Simulation summary

With r2SCAN+U, we obtain for the molybdenum(VI) oxide(001) surface in Pnma (on: anion) an E_ads(H) on an anion of -1.01 eV.